Formula & Space group & Method & Result \\
\hline
Ti$_{6}$NbN$_{7}$ & R$\bar{3}$m, #166 & PBE & DOS near E$_{F}$ (about ±0.4 eV) 0.434 states/eV per atom \\
K$_{2}$Ni$_{3}$Se$_{4}$O$_{12}$ & C2/m, #12 & PBE+U & lattice parameter a 16.89 Å; unit-cell edge length b 5.513 Å; cell length c 7.059 Å; β (conventional cell) 92.50 deg \\